Calculated properties

When the (114) face of Al5 Hf1 Ni2 (space group I4/mmm, tetragonal) (slab: large) is calculated with RPBE, the adsorption energy of atomic oxygen at the GGA-RPBE level is -1.89 eV. We ran RPBE on B2 Ca1 Ni5 (space group Immm, orthorhombic) and found that its adsorption energy of atomic oxygen at the GGA-RPBE level is -1.22 eV. We ran RPBE on the (001) face of As1 Pt5 Zn1 (space group P4/mmm, tetragonal) (slab: large) and found that its adsorption energy of atomic oxygen at the GGA-RPBE level is 1.541 eV. We ran RPBE on the (131) face of Ge2 Ni1 Y1 (space group Cmcm, orthorhombic) and found that its adsorption energy of atomic oxygen at the GGA-RPBE level is -0.816 eV. We ran RPBE on the (001) face of Pt7 Si2 Sn1 (space group I4/mmm, tetragonal) and found that its adsorption energy of atomic oxygen at the GGA-RPBE level is 1.23 eV, its adsorption energy of atomic carbon at the GGA-RPBE level is 1.98 eV and its RPBE adsorption energy difference E_ads(C) − E_ads(O) is 0.755 eV. We ran RPBE on the (001) surface of Mo5GeB2 (space group I4/mcm) and found that its adsorption energy of atomic oxygen at the GGA-RPBE level is -1.478 eV. We ran RPBE on the (210) face of Pt1 Si1 Ti1 (space group Pnma, orthorhombic) and found that its adsorption energy of atomic oxygen at the GGA-RPBE level is -1.628 eV. We ran RPBE on the (001) face of Ag1 As3 Ge1 Si1 (space group Cm, monoclinic) and found that its adsorption energy of atomic oxygen at the GGA-RPBE level is 0.10 eV, its DFT-RPBE CO adsorption energy is -0.13 eV and its RPBE adsorption energy of O relative to that of CO is 0.24 eV. When the (110) surface of B2 CoAl (space group Pm-3m) is calculated with RPBE, the adsorption energy of atomic oxygen at the GGA-RPBE level is -0.39 eV, the adsorption energy of atomic carbon at the GGA-RPBE level is 1.93 eV and the RPBE adsorption energy difference E_ads(C) − E_ads(O) is 2.323 eV. We ran RPBE on the (021) face of Fe5 Ni3 (space group Cmmm, orthorhombic) (slab: large) and found that its adsorption energy of atomic oxygen at the GGA-RPBE level is -0.616 eV. When the (011) face of P1 Ru1 (space group Pnma, orthorhombic) is calculated with RPBE, the adsorption energy of atomic oxygen at the GGA-RPBE level is 0.44 eV, the DFT-RPBE CO adsorption energy is -1.16 eV and the RPBE adsorption energy of O relative to that of CO is 1.60 eV. When the (110) face of half-Heusler MnPtSn (slab: large) is calculated with RPBE, the adsorption energy of atomic oxygen at the GGA-RPBE level is 0.081 eV. When Ta2GaC MAX phase (slab: large) is calculated with RPBE, the adsorption energy of atomic oxygen at the GGA-RPBE level is -2.26 eV. We ran RPBE on B2 ScAl and found that its adsorption energy of atomic oxygen at the GGA-RPBE level is -2.747 eV. When the (110) surface of Ta (space group Im-3m) is calculated with RPBE, the adsorption energy of atomic oxygen at the GGA-RPBE level is -2.25 eV, the adsorption energy of atomic carbon at the GGA-RPBE level is 0.54 eV and the RPBE adsorption energy difference E_ads(C) − E_ads(O) is 2.79 eV. When the (001) face of epsilon-Ag3Sn is calculated with RPBE, the adsorption energy of atomic oxygen at the GGA-RPBE level is 1.58 eV, the DFT-RPBE OH adsorption energy is 0.38 eV and the RPBE adsorption energy of O relative to that of OH is 1.20 eV. We ran RPBE on the (010) face of Ta1 Ti4 V1 (space group C2/m, monoclinic) (slab: large) (remark: relaxed again into space group P2_1/m) and found that its adsorption energy of atomic oxygen at the GGA-RPBE level is -2.973 eV. We ran RPBE on the (10-10) face of Pd2 Sb1 Sn1 (space group P-6m2, hexagonal) and found that its adsorption energy of atomic oxygen at the GGA-RPBE level is 1.31 eV, its DFT-RPBE OH adsorption energy is 0.07 eV and its RPBE adsorption energy of O relative to that of OH is 1.23 eV. We ran RPBE on the (001) face of Er1 Sb1 Ti1 (space group I4/mmm, tetragonal) and found that its adsorption energy of atomic oxygen at the GGA-RPBE level is -1.597 eV. We ran RPBE on Sc5Ga2Sb (space group Cmcm) (slab: large) and found that its adsorption energy of atomic oxygen at the GGA-RPBE level is -3.423 eV. When Au2 Pd1 (space group C2/m, monoclinic) is calculated with RPBE, the adsorption energy of atomic oxygen at the GGA-RPBE level is 2.13 eV, the DFT-RPBE CO adsorption energy is -1.17 eV and the RPBE adsorption energy of O relative to that of CO is 3.303 eV. We ran RPBE on the (112) face of Gd1 Ni2 Sn2 (space group P4/nmm, tetragonal) and found that its adsorption energy of atomic oxygen at the GGA-RPBE level is -1.025 eV, its DFT-RPBE OOH adsorption energy is 2.45 eV and its RPBE adsorption energy of O relative to that of OOH is -3.48 eV. We ran RPBE on the (110) face of Cu1 Se2 Tl1 (space group I-42d, tetragonal) (slab: large) (remark: relaxed again to a volume 9% larger than its try's) and found that its adsorption energy of atomic oxygen at the GGA-RPBE level is 1.94 eV. When the (001) face of Al5 Co2 Ti1 (space group I4/mmm, tetragonal) is calculated with RPBE, the adsorption energy of atomic oxygen at the GGA-RPBE level is -1.58 eV, the adsorption energy of atomic carbon at the GGA-RPBE level is 0.76 eV and the RPBE adsorption energy difference E_ads(C) − E_ads(O) is 2.344 eV. When Pd2 Te1 (space group Pnma, orthorhombic) is calculated with RPBE, the adsorption energy of atomic oxygen at the GGA-RPBE level is 2.142 eV, the DFT-RPBE OOH adsorption energy is 4.03 eV and the RPBE adsorption energy of O relative to that of OOH is -1.89 eV. When the (10-10) face of Rh1 Sn1 Y1 (space group P-62m, hexagonal) is calculated with RPBE, the adsorption energy of atomic oxygen at the GGA-RPBE level is -1.62 eV. We ran RPBE on the (110) face of Mg6Cu16Si7-type Zr6Ni16Ge7 and found that its adsorption energy of atomic oxygen at the GGA-RPBE level is -2.49 eV, its DFT-RPBE CO adsorption energy is -1.81 eV and its RPBE adsorption energy of O relative to that of CO is -0.67 eV. We ran RPBE on the (112) surface of YIrGa (space group Pnma) (slab: large) and found that its adsorption energy of atomic oxygen at the GGA-RPBE level is -1.886 eV. When the (02-21) face of Rh3 S8 (space group R-3, rhombohedral) (slab: large) is calculated with RPBE, the adsorption energy of atomic oxygen at the GGA-RPBE level is 0.68 eV. When the (211) surface of ZrFeCo (space group Imma) (slab: large) is calculated with RPBE, the adsorption energy of atomic oxygen at the GGA-RPBE level is -2.581 eV. When antiperovskite Sr3PbO (space group Pm-3m, cubic) is calculated with RPBE (remark: −0.93 eV on another face), the adsorption energy of atomic oxygen at the GGA-RPBE level is -1.44 eV. When the (310) face of Al1 Co4 Fe1 (space group C2/m, monoclinic) is calculated with RPBE, the adsorption energy of atomic oxygen at the GGA-RPBE level is -0.441 eV.